Simulation summary

NiCr2TiSe6 in R3 by PET-OMat-S (machine-learned potential) => enthalpy of formation -0.57 eV per atom
Ba3BiAs4 in Immm by GGA-PBEsol => enthalpy of formation -0.83 eV per atom
WTi3S4Se4 in R3m by r²SCAN => enthalpy of formation -1.14 eV per atom
AuNiP in P4/nmm by WC (remark: doubtful: it includes the strain energy of another functional's geometry) => enthalpy of formation -0.11 eV per atom